Calculated properties

1. vacuum-separated HfO$_2$ (112) slab containing 8 cation planes and constructed from the tetragonal structure (space group P42/nmc), 3.6 × 3.6 × 5.2 Å cell setting, each surface with 1 × (2 N in place of 3 O) per 36 Å² cell: r2SCAN+rVV10 (remark: not checked against measurements; the film left that phase as it relaxed, and what it became depends on the search) interlayer separation Δz between cation planes 1 and 2 (plane 1 on the higher-vacuum-level side) 1.478 Å, interlayer separation Δz between cation planes 2 and 3 (plane 1 on the higher-vacuum-level side) 1.926 Å, interlayer separation Δz between cation planes 3 and 4 (plane 1 on the higher-vacuum-level side) 1.942 Å, interlayer separation Δz between cation planes 4 and 5 (plane 1 on the higher-vacuum-level side) 1.925 Å, interlayer separation Δz between cation planes 5 and 6 (plane 1 on the higher-vacuum-level side) 1.940 Å, interlayer separation Δz between cation planes 6 and 7 (plane 1 on the higher-vacuum-level side) 1.928 Å
2. Si–O bond cleavage in Si(OH)$_3$-OSiH$_3$ (SiO$_2$ cluster model) by OH⁻ and N(CH$_3$)$_4$⁺ in aqueous solution, associative reaction path, 1 M etchant as a preformed complex, 3 added explicit waters: ωB97M-V/SMD//B3LYP-D4 (remark: this method missed its lab check) Gibbs free energy of the reactant complex relative to the separated reactants at 25 °C -22.7 kJ mol⁻¹, Gibbs free energy of the first transition state (Si-O bond formation) relative to the separated reactants at 25 °C 29.8 kJ mol⁻¹, ΔG$_{IM}$ relative to the sum of the isolated reactants (adduct intermediate, T = 25 °C) 2.0 kJ mol⁻¹, Gibbs free energy of TS2 (Si–O bond cleavage) relative to the separated reactants at 25 °C 20.3 kJ mol⁻¹, Gibbs energy ΔG of the post-reactive complex relative to the reactants at infinite separation (25 °C) -23.5 kJ mol⁻¹
3. otherwise clean Ge(001)-2×1 under +1.5% in-plane strain, reaction BH2* → BH* + H* (decomposition of an adsorbed fragment; the group's H moves to a surface Ge atom that is three or more bonds from its site, and its B atom bonds to a surface Ge atom that is bonded to its site) at the two atoms of one dimer (Ge-BH2 and Ge-H), 2.64 nm² surface cell: r2SCAN+rVV10 (remark: the surface rearranged as it relaxed) bond distance of the new H-Ge bond in the product state 1.55 Å, bond distance of the new B-Ge bond in the product state 2.03 Å
4. amorphous SiO2 with 4.1 OH per nm², reaction [C5H15N2Si]* + Ru(tmm)(CO)3 → [C5H15N2Si]Ru(tmm)(CO)2* + CO (Ru(tmm)(CO)3 = tricarbonyl(trimethylenemethane)ruthenium) at a full inhibitor layer of tris(dimethylamino)(methyl)silane (bound by SiMe(NMe2)3 + H* → SiC5H15N2* + C2H7N; 1.4 per nm²), less one molecule per cell,, 1.45 nm² cell: r2SCAN+rVV10 (remark: an unconfirmed saddle; one patch of a glass that a learned potential made; the slab has a lower form) reacting Ru···N separation at the transition state 2.97 Å, reacting Ru···C separation at the transition state 2.66 Å